DFT results

ordered LuSc0.5In0.5N2 (I-4m2, no. 119), -1.5% biaxial strain in the (110) plane; GGA-PBEsol; elastic strain energy: 7.890 meV/atom; average in-plane stress (σxx + σyy)/2 (tensile > 0): -6.462 GPa
ordered ZnSn0.5Ge0.5O3 (C2/m, no. 12), -1% uniaxial strain along [001]; PET-MAD-S 1.6 (machine-learned potential); elastic strain energy: 0.956 meV/atom; applied uniaxial stress (σ > 0 for tension): -2.665 GPa
Al2CuAg (P4mm, no. 99), -3% uniaxial strain along [100]; PET-OMat-S (machine-learned potential); elastic strain energy: 4.637 meV/atom; applied uniaxial stress (σ > 0 for tension): -3.510 GPa
wurtzite MgTe (P63mc), +2.4% biaxial strain in the (11-20) plane; r²SCAN+rVV10; elastic strain energy: 7.081 meV/atom; average in-plane stress (σxx + σyy)/2 (tensile > 0): 1.450 GPa